Calculated properties

[DD-r2SCANH] RbNaO (P4/nmm): calculated largest gap near E_F = 5.081 eV, calculated gap between the highest occupied and lowest unoccupied levels = 5.081 eV
[HSE06 hybrid DFT] ordered Cd0.75Hg0.25S0.75Te0.25 (Pmm2): calculated largest gap near E_F = 0.927 eV, calculated gap between the highest occupied and lowest unoccupied levels = 0.927 eV
[HSE06 hybrid DFT] Ga6Al2P7Sb (P1), Mg substituting for Al (next to 2 P and 2 Sb), 1 in 4 (remark: doubtful): calculated largest gap near E_F = 0.526 eV
[HSE06 hybrid DFT] magnesium aluminum oxide spinel (Fd-3m), copper incorporated on the magnesium sublattice (Cu_Mg), 25% Cu doping (remark: doubtful: the cells may differ in a second way, such as a distortion that only some of them made, so their differences needn't come from the stated change): calculated largest gap near E_F = 3.151 eV, calculated gap between the highest occupied and lowest unoccupied levels = 3.151 eV
[HSE06 hybrid DFT] ordered CdS0.25Te0.75 (Amm2): calculated largest gap near E_F = 1.073 eV, calculated gap between the highest occupied and lowest unoccupied levels = 1.073 eV
[SCAN+rVV10] LiVN2 (I-42d), Zn substituting for Li, 1 in 8: calculated largest gap near E_F = 1.541 eV, calculated gap between the highest occupied and lowest unoccupied levels = 0.000 eV
[DSH] Y2NCl3 (Pbcn), neutral Cl vacancy (3-fold site), 24-atom cell: calculated largest gap near E_F = 3.332 eV, calculated gap between the highest occupied and lowest unoccupied levels = 1.655 eV, total spin magnetic moment of the cell = 1 μ_B, largest on-site spin moment = 0.066 μ_B
[HSEsol] AuGaS2 (R-3m): calculated largest gap near E_F = 1.363 eV, calculated gap between the highest occupied and lowest unoccupied levels = 1.363 eV
[B3LYP] In2Al3As3Sb2 (Imm2), P substituting for Sb (next to 4 Al), 1 in 10: calculated largest gap near E_F = 1.482 eV, calculated gap between the highest occupied and lowest unoccupied levels = 1.482 eV
[HSE06 hybrid DFT] stannite copper cadmium tin selenide (remark: doubtful): calculated largest gap near E_F = 0.620 eV [expt.: band gap = 0.9 eV (stannite, 298 K)]
[HSE06 hybrid DFT] Pb2CdSn2S5 (C2/m), neutral tin-on-lead antisite defect (Sn_Pb), 30-atom supercell (remark: doubtful: the cells may differ in a second way, such as a distortion that only some of them made, so their differences needn't come from the stated change): calculated largest gap near E_F = 0.715 eV, calculated gap between the highest occupied and lowest unoccupied levels = 0.715 eV
[HSE06 hybrid DFT] Cs2SrCdCl6 (Fm-3m): calculated largest gap near E_F = 5.663 eV, calculated gap between the highest occupied and lowest unoccupied levels = 5.663 eV
[DD-PBE0] Cs2CaCd2O4 (C2/m), arsenic incorporated on the oxygen sublattice (As_O) (6-fold site), 1/12 substitution: calculated largest gap near E_F = 2.023 eV, calculated gap between the highest occupied and lowest unoccupied levels = 2.023 eV, total spin magnetic moment of the cell = 1 μ_B, largest on-site spin moment = 0.449 μ_B
[rVV10] In3Ga3S2Te4 (Cm), Se substituting for S (site 1 of 2), 1 in 6: calculated largest gap near E_F = 0.503 eV, calculated gap between the highest occupied and lowest unoccupied levels = 0.503 eV
[HSE06 hybrid DFT] Ba3InS4Cl (I4/mcm), neutral indium-site vacancy (V_In), 36-atom supercell: calculated largest gap near E_F = 1.543 eV, calculated gap between the highest occupied and lowest unoccupied levels = 1.543 eV, total spin magnetic moment of the cell = 1 μ_B, largest on-site spin moment = 0.429 μ_B
[GGA-PBEsol] cubic hafnium(IV) nitride (I-43d), fluorine incorporated on the nitrogen sublattice (F_N), 1/16 substitution: calculated largest gap near E_F = 1.167 eV, calculated gap between the highest occupied and lowest unoccupied levels = 0.000 eV [expt.: undoped Hf3N4 (cubic Th3P4 type, I-43d): band gap = 1.8 eV (nearly direct; spectroscopy combined with theory, soft X-ray spectroscopy)]
[r2SCAN meta-GGA] Mg2Ni3O8 (C2/m), Pt substituting for Ni (site 1 of 2), 1 in 6: calculated largest gap near E_F = 1.118 eV, calculated gap between the highest occupied and lowest unoccupied levels = 1.118 eV
[DD-r2SCANH] Hf2Zr2S7Se (P3m1): calculated largest gap near E_F = 1.425 eV, calculated gap between the highest occupied and lowest unoccupied levels = 1.425 eV
[HSE12s] Bi5SbS3Te6, selenium incorporated on the tellurium sublattice (Se_Te) (site 2 of 6) in a sheet, 1/12 substitution: calculated largest gap near E_F = 1.144 eV, calculated gap between the highest occupied and lowest unoccupied levels = 1.144 eV
[r2SCAN meta-GGA] LaLuSc2O6 (Imm2): calculated largest gap near E_F = 4.422 eV, calculated gap between the highest occupied and lowest unoccupied levels = 4.422 eV
[r2SCAN-L] ScAlNb2O8 (Cm): calculated largest gap near E_F = 3.523 eV, calculated gap between the highest occupied and lowest unoccupied levels = 3.523 eV
[DFT-LDA] silicon (Si) (P2221): calculated largest gap near E_F = 0.790 eV, calculated gap between the highest occupied and lowest unoccupied levels = 0.790 eV [expt.: Si (diamond, Fd-3m): band gap = 1.14 eV]
[HISS] MnZn2O3 (Cc), selenium incorporated on the oxygen sublattice (Se_O) (site 1 of 3), 1/18 substitution: calculated largest gap near E_F = 2.236 eV, calculated gap between the highest occupied and lowest unoccupied levels = 2.236 eV, total spin magnetic moment of the cell = 0.000 μ_B, largest on-site spin moment = 4.281 μ_B
[DSH] chalcopyrite silver gallium telluride, cobalt incorporated on the silver sublattice (Co_Ag), 1/10 substitution (remark: doubtful: the k-mesh, or the interpolation on it, may be too coarse): calculated largest gap near E_F = 1.078 eV, total spin magnetic moment of the cell = 4 μ_B, largest on-site spin moment = 2.770 μ_B [expt.: undoped AgGaTe2 (chalcopyrite, I-42d): band gap = 1.32 eV (298 K, direct)]
[rVV10] ZrS2I2 (P-1), neutral iodine self-interstitial (I_i), 30-atom supercell (remark: doubtful): calculated largest gap near E_F = 0.417 eV
[PBEsol+D3(BJ)] ordered ZnS0.5Se0.5 (Pmm2): calculated largest gap near E_F = 1.738 eV, calculated gap between the highest occupied and lowest unoccupied levels = 1.738 eV
[HISS] Ag3NbSe2Te2 (Cmm2), neutral niobium self-interstitial (Nb_i), 32-atom supercell: calculated largest gap near E_F = 1.271 eV, calculated gap between the highest occupied and lowest unoccupied levels = 1.271 eV, total spin magnetic moment of the cell = 1 μ_B, largest on-site spin moment = 0.858 μ_B
[rSCAN] Ga2AlB2P5 (Cm): calculated largest gap near E_F = 1.006 eV, calculated gap between the highest occupied and lowest unoccupied levels = 1.006 eV
[vdW-DF3-opt2] GaAl5As3Sb3 (Pm): calculated largest gap near E_F = 0.717 eV, calculated gap between the highest occupied and lowest unoccupied levels = 0.717 eV
[r2SCAN+rVV10] stannite-type Cu2ZnSiTe4, sodium incorporated on the copper sublattice (Na_Cu), 1/10 substitution: calculated largest gap near E_F = 0.537 eV, calculated gap between the highest occupied and lowest unoccupied levels = 0.537 eV [expt.: undoped Cu2ZnSiTe4 (tetragonal, I-42m): band gap = 1.47 eV]
[PBEsol0] W2S2SeTe (P3m1): calculated largest gap near E_F = 1.001 eV, calculated gap between the highest occupied and lowest unoccupied levels = 1.001 eV
[GGA-PBEsol] Ruddlesden–Popper Sr3Ti2O7 (I4/mmm), Rb substituting for Sr (12-fold site), 1 in 6: calculated largest gap near E_F = 1.845 eV, calculated gap between the highest occupied and lowest unoccupied levels = 0.000 eV [expt.: undoped Sr3Ti2O7 (layered perovskite, I4/mmm): band gap = 3.2 eV]